First-principles data

* gas-phase ion-pair formation e⁻ + PdCp(NH2) → PdCp⁺ + NH2⁻ + e⁻: r²SCAN-D4//ωB97X-D3(BJ) (remark: not checked against measurements) thermochemical threshold at 0 K 8.66 eV
* surface decomposition of CH2NH2* to CHNH2* + H* on the Si termination of tetragonal-phase MoSi2(112): rev-vdW-DF2 C-H bond length in the transition state (breaking bond) 1.61 Å, ν_imag of the transition state (magnitude, slab frozen) 839 cm^-1, Bader charge on the adsorbate in the transition state (net) -1.17 e, change in forward activation energy on including zero-point energy -0.16 eV